DFT results

## NbS₈Sn₃ in P3̄m1, #164
rVV10 results
elastic constant C33: 34.65 GPa
elastic constant C44: 8.29 GPa
highest zone-centre vibration of the computed cell: 321.5 cm⁻¹
Poisson's ratio (Hill average): 0.289

## YSc4 in I4/mmm
DFT (PBEsol) results
elastic constant C33: 66.74 GPa
elastic constant C44: 34.93 GPa
Poisson's ratio (Hill average): 0.296
longitudinal speed of sound in a polycrystal: 4.819 km/s
transverse speed of sound in a polycrystal: 2.594 km/s
elastic Debye temperature: 295.0 K

## AuCa₂NPt in P4/mmm, #123
DFT (PBEsol) results
elastic constant C33: 324.0 GPa
elastic constant C44: 34.00 GPa
Drude plasma energy (mean over directions): 4.377 eV
Drude plasma energy (in the basal plane): 3.491 eV
Drude plasma energy (along c): 5.752 eV
resistivity times mean free path, ρλ (mean over directions): 16.09 10⁻¹⁶ Ω m²

## P₄VZr₃ in P3m1, #156
DFT (PBEsol) results
elastic constant C33: 270.2 GPa
elastic constant C44: 137.5 GPa
Poisson's ratio (Hill average): 0.256
longitudinal speed of sound in a polycrystal: 7.009 km/s
transverse speed of sound in a polycrystal: 4.014 km/s
elastic Debye temperature: 517.5 K

## AsBiOSr₄ in I4mm, #107
DFT (PBEsol) results
elastic constant C33: 73.39 GPa
elastic constant C44: 25.21 GPa
Poisson's ratio (Hill average): 0.230
longitudinal speed of sound in a polycrystal: 3.899 km/s
transverse speed of sound in a polycrystal: 2.309 km/s
elastic Debye temperature: 247.8 K

## Mg2Zn3Se5 in I4/mmm
DFT (PBEsol) results
elastic constant C33: 128.2 GPa
elastic constant C44: 39.68 GPa
Poisson's ratio (Hill average): 0.264
longitudinal speed of sound in a polycrystal: 4.807 km/s
transverse speed of sound in a polycrystal: 2.721 km/s
elastic Debye temperature: 337.1 K

## TiAlSi in P-62m
DFT (PBEsol) results
elastic constant C33: 185.9 GPa
elastic constant C44: 62.98 GPa
Poisson's ratio (Hill average): 0.345
longitudinal speed of sound in a polycrystal: 7.091 km/s
transverse speed of sound in a polycrystal: 3.451 km/s
elastic Debye temperature: 470.2 K

## F₆PdSr in R3̄m, #166
DFT (PBEsol) results
elastic constant C33: 144.6 GPa
elastic constant C44: 28.93 GPa
Poisson's ratio (Hill average): 0.353
longitudinal speed of sound in a polycrystal: 4.159 km/s
transverse speed of sound in a polycrystal: 1.983 km/s
elastic Debye temperature: 282.0 K

## FeLaNiSi₂ in I4̄m2, #119
hybrid DFT (HSE06) results
elastic constant C33: 153.8 GPa
elastic constant C44: 122.8 GPa
Poisson's ratio (Hill average): 0.200
longitudinal speed of sound in a polycrystal: 6.305 km/s
transverse speed of sound in a polycrystal: 3.860 km/s
elastic Debye temperature: 503.7 K

## Ga₂MgNi₂Y in P3̄m1, #164
DFT (PBEsol) results
elastic constant C33: 125.8 GPa
elastic constant C44: 38.87 GPa
Drude plasma energy (mean over directions): 5.492 eV
Drude plasma energy (in the basal plane): 5.915 eV
Drude plasma energy (along c): 4.530 eV
resistivity times mean free path, ρλ (mean over directions): 9.757 10⁻¹⁶ Ω m²

## C₂GaGeMo₄ in P6̄m2, #187
DFT (PBEsol) results
elastic constant C33: 337.3 GPa
elastic constant C44: 130.7 GPa
Poisson's ratio (Hill average): 0.297
longitudinal speed of sound in a polycrystal: 6.368 km/s
transverse speed of sound in a polycrystal: 3.422 km/s
elastic Debye temperature: 483.4 K

## ScZnAlO4 in R3m
DFT (PBEsol) results
elastic constant C33: 304.3 GPa
elastic constant C44: 61.96 GPa
Poisson's ratio (Hill average): 0.333
longitudinal speed of sound in a polycrystal: 7.945 km/s
transverse speed of sound in a polycrystal: 3.975 km/s
elastic Debye temperature: 601.2 K

## Hg₂Mg₃Se₆Zn in P3m1, #156
DFT (PBEsol) results
elastic constant C33: 82.53 GPa
elastic constant C44: 13.39 GPa
Poisson's ratio (Hill average): 0.360
longitudinal speed of sound in a polycrystal: 3.666 km/s
transverse speed of sound in a polycrystal: 1.713 km/s
elastic Debye temperature: 192.8 K

## Al₂CS in I4̄2d, #122
DFT (PBEsol) results
elastic constant C33: 170.2 GPa
elastic constant C44: 94.72 GPa
Poisson's ratio (Hill average): 0.259
longitudinal speed of sound in a polycrystal: 8.774 km/s
transverse speed of sound in a polycrystal: 5.003 km/s
elastic Debye temperature: 668.6 K

## InY₄Zn in P4/mmm, #123
hybrid DFT (HSE06) results
elastic constant C33: 75.13 GPa
elastic constant C44: 46.20 GPa
Poisson's ratio (Hill average): 0.237
longitudinal speed of sound in a polycrystal: 4.265 km/s
transverse speed of sound in a polycrystal: 2.503 km/s
elastic Debye temperature: 271.9 K

## F₆InRh in R3̄, #148
DFT (PBEsol) results
elastic constant C33: 85.49 GPa
elastic constant C44: 47.14 GPa
Poisson's ratio (Hill average): 0.205
longitudinal speed of sound in a polycrystal: 3.683 km/s
transverse speed of sound in a polycrystal: 2.243 km/s
elastic Debye temperature: 312.4 K

## Ru₃V₂Zn in P4/mmm, #123
hybrid DFT (HSE06) results
elastic constant C33: 362.1 GPa
elastic constant C44: 125.1 GPa
Poisson's ratio (Hill average): 0.274
longitudinal speed of sound in a polycrystal: 6.509 km/s
transverse speed of sound in a polycrystal: 3.632 km/s
elastic Debye temperature: 508.6 K

## Al₄NiZn in I4₁/amd, #141
DFT (PBEsol) results
elastic constant C33: 175.8 GPa
elastic constant C44: 60.55 GPa
Poisson's ratio (Hill average): 0.273
longitudinal speed of sound in a polycrystal: 6.494 km/s
transverse speed of sound in a polycrystal: 3.631 km/s
elastic Debye temperature: 478.2 K

## MgSi₂SrZn in I4̄m2, #119
hybrid DFT (HSE06) results
elastic constant C33: 124.4 GPa
elastic constant C44: 51.05 GPa
Poisson's ratio (Hill average): 0.199
longitudinal speed of sound in a polycrystal: 5.718 km/s
transverse speed of sound in a polycrystal: 3.504 km/s
elastic Debye temperature: 418.5 K

## AuNNiSr₂ in P4/mmm, #123
DFT (PBEsol) results
elastic constant C33: 237.6 GPa
elastic constant C44: 29.00 GPa
Drude plasma energy (mean over directions): 3.751 eV
Drude plasma energy (in the basal plane): 2.976 eV
Drude plasma energy (along c): 4.949 eV
resistivity times mean free path, ρλ (mean over directions): 17.01 10⁻¹⁶ Ω m²

## Si5Sn in P3m1
optPBE-vdW results
elastic constant C33: 161.0 GPa
elastic constant C44: 45.06 GPa
Poisson's ratio (Hill average): 0.218
Vickers hardness (empirical estimate): 7.569 GPa
longitudinal speed of sound in a polycrystal: 6.671 km/s
transverse speed of sound in a polycrystal: 4.005 km/s

## Pt₆SnTa in P4/mmm, #123
DFT (PBEsol) results
elastic constant C33: 332.2 GPa
elastic constant C44: 63.25 GPa
Poisson's ratio (Hill average): 0.360
longitudinal speed of sound in a polycrystal: 4.243 km/s
transverse speed of sound in a polycrystal: 1.986 km/s
elastic Debye temperature: 265.3 K

## AsGeRh₂Y in I4mm, #107
hybrid DFT (HSE06) results
elastic constant C33: 245.7 GPa
elastic constant C44: 67.80 GPa
Poisson's ratio (Hill average): 0.294
longitudinal speed of sound in a polycrystal: 5.410 km/s
transverse speed of sound in a polycrystal: 2.924 km/s
elastic Debye temperature: 377.1 K

## CsNaLiSb in R3m
DFT (PBEsol) results
elastic constant C33: 21.15 GPa
elastic constant C44: 1.89 GPa
Poisson's ratio (Hill average): 0.288